Calculated properties

Task: estimate the r²SCAN-D4/SMD//B3LYP-D4 result for the splitting of the silicon model compound Si(SiH3)3-SiH3 at the Si-Si bond by the F⁻ anion in water (direct reaction in 1 M etchant without forming an adduct, 3 extra explicit solvent waters) (remark: this method missed its lab check).
Answer: Gibbs free energy of the reactant complex relative to the separated reactants at 25 °C 36.2 kJ/mol, free energy of TS1 (forming Si-F, breaking Si-Si) relative to isolated reactants at 25 °C 133.1 kJ/mol, free energy at 25 °C of the bond-cleaved intermediate with a new group on the centre, relative to the isolated reactants 127.6 kJ/mol, G(TS2) − G(separated reactants) for the Si–O bond-forming and H-transfer step at 25 °C 124.7 kJ/mol and free energy of the product complex with respect to the isolated reactants at 25 °C 20.5 kJ/mol

Q: What does r²SCAN ΔSCF give for a Zn atom (neighbours O at 1.94, 1.94, 1.95 and 1.98 Å; nearest metal Zn at 3.03 Å; 2.07 Å from the defect) at an O vacancy (charge +2; the missing O was bonded to 1 In, 1 Ga and 1 Zn; nearest metals In at 1.7 Å, Zn at 2.1 Å, Zn at 3.0 Å, Ga at 3.1 Å and Ga at 3.4 Å) in amorphous form of InGaZnO4 (remark: not checked against measurements; a learned potential made the glass; includes a lasting rearrangement of the glass; without the cell's charged background, about 0.2 eV higher per unit of positive charge)?
A: The XPS chemical shift ΔE_b of the Zn 2p level relative to its mean in the defect-free film is -0.75 eV.

Q: What does G0W0 from r²SCAN + r²SCAN relaxation energies give for a copper substitutional on titanium in anatase TiO2 (I4_1/amd) (remark: not converged with the cell's size; less sure for a partly filled d or f shell; the host's gap is unsure; a doubtful quasiparticle; not checked against measurements)?
A: The (3−/2−) defect level above the top of the valence band is 3.67 eV.

Q: What does scalar-relativistic LDA give for a two-atom system of uncharged Ir and Bi in free space (lowest potential curve found, separated-atom asymptote set to zero) (remark: not checked against measurements; lacks spin-orbit coupling, which matters here)?
A: The interaction energy at a separation of 2 Å is -2.101 eV, the interaction energy at a separation of 2.2 Å is -4.442 eV and the interaction energy at a separation of 2.4 Å is -4.704 eV.

Q: What does DD-PBE0 on HSE06 geometries give for a substitutional molybdenum impurity in Si-I (charge 0, spin 1, about Td symmetry, nucleus: Si with 4 Si at 2.35 to 2.36 Å, 3.89 Å from the atom with the most spin, mean of 12 alike)?
A: The spin density integrated over the atom's Voronoi cell is 0.015 electrons.

Task: estimate the RPBE//rev-vdW-DF2 result for atomic Rh bound to the nitrogen-modified Rh(111) surface (6.0 N adatoms per nm²) (lateral cell area: 1.01 nm²) (remark: the same calculation in rev-vdW-DF2 missed its lab check on clean surfaces; the layer has a lower arrangement that the search missed).
Answer: formation energy against Rh(s) 0.96 eV and coverage-induced change in adsorption energy from the clean surface (positive if weaker) -0.40 eV

Task: estimate the r²SCAN on rescaled PBEsol geometries result for a freestanding 1.8 nm thick membrane with (110) surface orientation, made of Pt (Fm-3m) (13 monolayers, 300 K, transport along [001]) (remark: not checked against measurements).
Answer: conductance per unit width in the ballistic limit (Fermi energy shifted by -0.2 eV) 39.1 G₀/nm, conductance per unit width in the ballistic limit (Fermi energy shifted by -0.1 eV) 41.0 G₀/nm, conductance per unit width in the ballistic limit (Fermi energy shifted by +0.1 eV) 31.6 G₀/nm and conductance per unit width in the ballistic limit (Fermi energy shifted by +0.2 eV) 26.5 G₀/nm

Q: What does harmonic transition-state theory on rev-vdW-DF2 give for the reaction NH2N* → NH2* + N* on Mo/N-terminated β-Mo2N(001) (remark: this method missed its lab check on barriers)?
A: The log10 k_fwd (s⁻¹) at 200 °C is 11.4, the log10 k_fwd (s⁻¹) at 300 °C is 11.8, the log10 k_fwd (s⁻¹) at 400 °C is 12.0 and the lg(k_rev/s⁻¹) at 300 °C, site-normalised, unit coverages is -4.7.

Q: What does DFT (r2SCAN) give for a freestanding 1.42 nm thick membrane with (100) surface orientation, made of Mo (Im-3m) (9 monolayers, 300 K, transport along [001]) (remark: not checked against measurements)?
A: The width-normalised Sharvin conductance G_Sh/W is 17.9 G₀/nm, the specific ballistic conductance G_b/A is 0.980 ×10¹⁵ S/m², the ballistic G/A as a fraction of the bulk value is 0.796 and the ratio of electrical conductivity to that of the bulk for a common constant relaxation time is 0.440.

Task: estimate the r²SCAN+rVV10 result for wurtzite AlN doped with 33.3% Dy on the cation sites (0 GPa, Al32Dy16N48 quasirandom supercell, single configuration, one polar domain) (remark: not checked against measurements).
Answer: second-order elastic constant C11 256 GPa, second-order elastic constant C12 132 GPa, second-order elastic constant C13 123 GPa, second-order elastic constant C33 235 GPa and second-order elastic constant C44 74 GPa

Q: What does RPBE give for diffusion of Fe along the fcc Cu Σ5 (210)[001] symmetric tilt GB (remark: the same calculation in r2SCAN missed its lab check; may depend on the cell's width)?
A: The Fe_Cu–V_Cu pair migration barrier along [001] is 0.36 eV, the Fe_Cu–V_Cu pair migration barrier along [1-20] is 0.37 eV and the migration activation energy E_m of interstitial(cy) Fe parallel to [1-20] is 0.86 eV.

Q: What does HSE06 band edges on the r²SCAN+rVV10 line-up give for a metal-ferroelectric-metal stack of (001)-oriented P4mm PbTiO3 and V(001) electrodes at zero bias (16 cation planes thick, ending in TiO2 below and PbO above, bcc V strained to fit the film, abrupt single-domain model, polarized toward the top interface) (remark: this method missed its lab check; the electrode is strained by up to 7.9%; carriers spilled into the film in r2SCAN+rVV10, so barriers and fields reflect a pinned band edge, not the interface)?
A: The electron SBH at the interface on the tail side of the polarization vector is 0.41 eV, the Schottky barrier for electrons Φ_Bn (P toward the contact) is 0.52 eV, the p-type SBH (polarization away from the interface) is 2.55 eV and the hole Schottky barrier height with polarization pointing toward the interface is 2.44 eV.

Q: What does PBEsol + Boltzmann transport with a constant mean free path give for BaSn3 (P6_3/mmc) (at the r2SCAN equilibrium geometry) (remark: the same calculation in r2SCAN missed its lab check; so anisotropic that a polycrystal's value can lie far from the mean)?
A: The apparent carrier concentration from the magnitude of the mean Hall coefficient at 295 K is 1.43 ×10²² cm⁻³.

Task: estimate the HSE06 (relaxed in HSE06) result for interstitial O in amorphous In-Ga-Zn oxide (In:Ga:Zn = 1:3:2) (at a site where it rests at charge 0 as a peroxide ion, with O bonded to Ga at 1.87 Å, Zn at 2.07 Å, and O bonded to In at 2.19 Å, In at 2.25 Å) (remark: a learned potential made the glass; not checked against measurements, and a related check on crystals missed; one site in one model).
Answer: effective two-electron correlation energy (U_eff) -0.95 eV

Q: What does DFT (PBEsol) give for GaN (wurtzite), Mg content 8.33% and Ti content 8.33% of cation sites (single-domain (0001) epitaxial film, +2% biaxial strain, alloy modeled by one Ga40Mg4Ti4N48 SQS) (remark: the same calculation in r2SCAN+rVV10 missed its lab check)?
A: The piezoelectric strain coefficient d33,f of a clamped thin film, normal to the film plane is 4.71 pm/V.

Task: estimate the r²SCAN+rVV10 result for the ligand transfer F* + SiCl4 → Cl* + SiFCl3, which hands Cl to a top Zr atom (originally bonded to 5 F and 3 O) on fluorinated (-111) facet of m-ZrO2 carrying 18.0 F per square nanometre (A = 1.33 nm² per surface cell) (remark: not checked against measurements; includes a rearrangement after desorption; the starting site has a lower form; the surface is metastable, as it has a lower form).
Answer: energy change on desorption of the gaseous product -0.06 eV